Computed values

Compound; Symmetry; Method; Incompressibility [GPa]
SrC2; P2; GGA-PBEsol; 63